- Si$_2$CN$_4$ in Pc, #7, Li atom occupying a Si lattice site, 1/8 substitution: optB86b-vdW net magnetic moment of the simulation cell (spin only) 3 μB, largest local spin magnetic moment μ$_{spin}$ 0.419 μB